Q: What does LAK give for Cd3HgZn2Te6 in Cm (remark: doubtful: it includes the strain energy of another functional's geometry)?
A: The ΔH$_{f}$ is -0.5 eV atom⁻¹.

Q: What does MACE-MPA-0 (machine-learned potential) give for Re2S3Se in P3m1 (remark: doubtful: it includes the strain energy of another functional's geometry)?
A: The ΔH$_{f}$ is -0.2 eV atom⁻¹.

Task: estimate the PET-MAD-S 1.6 (machine-learned potential) result for Hf$_{2}$TiNb$_{4}$N$_{7}$ in Imm2, No. 44.
Answer: ΔH$_{f}$ -1.5 eV atom⁻¹

Task: estimate the LDA result for Sn3SiC2 in P3m1.
Answer: ΔH$_{f}$ 0.5 eV atom⁻¹